Calculated properties

Crystal; Space group; Case; Method; Remark; Result
monoclinic (P21/c) HfO2 with Ba on 6.25% of the cation sites and Nb on 12.5% of the cation sites; -; stress-free, one quasi-random Hf26Nb4Ba2O64 cell; r2SCAN+rVV10; -; "effective coordination number of Nb 6.2; average bond length of Nb 2.029 Å; effective coordination number of Hf 6.6; average bond length of Hf 2.126 Å; effective coordination number of Ba 6.7; average bond length of Ba 2.492 Å"
the aqueous cleavage of the Si-N bond of Si(OH)3-N(SiH3)2 (a cluster model of silicon nitride) by H3PO4 with H3O⁺; -; 3 further explicit waters, etchant at 1 mol/L, its parts already together, associative path; ωB97M-V/SMD//B3LYP-D4; "this method missed its lab check; the change with temperature is unreliable; ωB97M-V's Si-N barriers are far below those from measured etch rates"; "activation free energy at 80 °C (largest rise from the reactants or any earlier minimum) 70.1 kJ mol⁻¹; log10 of the per-bond transition state theory rate in s⁻¹ at 80 °C with 1 M preformed etchant complex 2.5; activation free energy at 160 °C (largest rise from the reactants or any earlier minimum) 87.6 kJ mol⁻¹; log10 of the per-bond transition state theory rate in s⁻¹ at 160 °C with 1 M preformed etchant complex 2.4"
β-Ga2O3; C2/m; Sn dopant on a Ga site paired with a N dopant on an O site (Sn(Ga)–N(O)), ground-state configuration in each charge state; r2SCAN; "its two charges lie on unlike sites or axes; not checked against measurements"; "(+/0) level relative to the valence band maximum 0.98 eV; rate of change with pressure of ET − EV for the (+1/0) level 5 meV/GPa; pressure coefficient of the depth of the (+1/0) charge transition level below the conduction band edge 40 meV/GPa"
bilayer of WSiGeN4 (N-Si-N-W-N-Ge-N from the bottom) in AbBcBbA CbBaBbC stacking; -; stacking order: bottom → top, anions: uppercase; HSE06-D3(BJ) on r2SCAN+rVV10 geometries; "not checked against measurements; sensitive to the layer spacing, which this method didn't relax"; energy relative to AbBcBbA BaAcAaB stacking 62.14 meV per unit cell
WSi2; I4/mmm; stoichiometric composition; RPBE + transition-state theory with r2SCAN vibrations; "the same calculation in r2SCAN missed its lab check on diffusion in compounds; may not be converged with the cell's size; a lower path may exist"; "activation energy for net-transport (non-tracer) diffusion of whole formula units in the basal plane at 300 °C 5.92 eV; log10 of the mass-transport (not tracer) diffusion coefficient of whole formula units in cm²/s at 100 °C in the basal plane -78.5; log10 of the mass-transport (not tracer) diffusion coefficient of whole formula units in cm²/s at 300 °C in the basal plane -50.6; log10 of the mass-transport (not tracer) diffusion coefficient of whole formula units in cm²/s at 400 °C in the basal plane -42.9"
perovskite BaZrO3 with 1 Sc for Zr and 1 Nb for Zr in 8 formula units; -; lowest arrangement found, stress-free, space group C2/m; DD-PBE0 on r2SCAN+rVV10 geometries; "not checked against measurements; its symmetry isn't settled"; calculated VBM–CBM gap 4.30 eV
m-ZrO2; -; Ga dopant on a Zr site paired with a Ga dopant on a Zr site (Ga(Zr)–Ga(Zr)), charge -1, spin 1/2, about C1 symmetry, nucleus: Ga with 6 O at 1.93 to 2.07 Å, part of the defect, 1.98 Å from the atom with the most spin; PBEsol on HSE06 geometries; this charge is never the stable one; "⁶⁹Ga quadrupole coupling constant 14.6 MHz; local spin population from Voronoi analysis -0.007 electrons"
HfZrO4; Pc; N on O's site next to Ta on Hf's site, an ordered alloy, in its lowest form at each charge; DD-r2SCAN; not checked against measurements; "relaxation volume for q = -1, EF at the VBM 1.6 Å^3; relaxation volume in charge state -1 with the Fermi level at the conduction band minimum -0.5 Å^3"
bixbyite In2O3; Ia-3; Zr dopant on an In site paired with a Ga dopant on an In site (Zr(In)–Ga(In)), charge +1, on the In site with 6 O at 2.18 Å and the In site with 6 O at 2.13 to 2.23 Å, atom: Ga with 6 O at 2.02 to 2.11 Å, part of the defect; PBEsol ΔSCF on r2SCAN geometries; such values missed their lab check, which had only other elements; Ga 2p core-level binding energy shift relative to substitutional Ga on the In site in charge state 0 0.32 eV
gaseous W(C6H6)2; -; name: bis(benzene)tungsten; binary-encounter-Bethe (BEB) theory on G0W0 levels//ωB97X-D3(BJ); not checked against measurements; "peak value of the total electron ionisation cross-section Q_ion 40.5 Å²; electron energy at which the ionization cross section peaks 64 eV"
atomic fluorine incorporated interstitially just below the (10-11)-oriented Ru surface; -; 1.5 F atoms/nm², lowest-energy site 2.15–4.3 Å below the surface; r2SCAN+rVV10 on rescaled rev-vdW-DF2 geometries; "the same calculation in rev-vdW-DF2 missed its lab check on pure metals; metastable, as a structure with a displaced host atom lies lower"; "energy of absorption per F atom from HF gas, releasing ½ H2 gas (negative for exothermic uptake) 5.52 eV; energy referenced to fluorine adsorbed on the surface 6.28 eV"
Si; -; substitutional Sb dopant paired with a substitutional Pt dopant (Sb(Si)–Pt(Si)), ground-state configuration in each charge state; HSE06; the spin is unsure; "change in defect formation energy at -1.5% volumetric strain under hydrostatic deformation, charge state 0 95 meV; change in defect formation energy at +1.5% volumetric strain under hydrostatic deformation, charge state 0 -94 meV; strain-induced change in formation energy of the defect in charge state 0, most favourable orientation, (001) biaxial strain of -2% -44 meV; strain-induced change in formation energy of the defect in charge state 0, most favourable orientation, (001) biaxial strain of +2% -354 meV; change in defect formation energy at -1% strain under uniaxial stress along [110] for charge state 0, most favorable orientation -58 meV; change in defect formation energy at +1% strain under uniaxial stress along [110] for charge state 0, most favorable orientation -110 meV"